Calculated properties

compound, symmetry, theory, B0 [GPa]
Ga8SnSi7O28, #1, r²SCAN, 118
Pd5HgSb, #123, r²SCAN, 145
WRh2Zn, #123, r²SCAN, 241
Cu3Al4, #230, r²SCAN, 122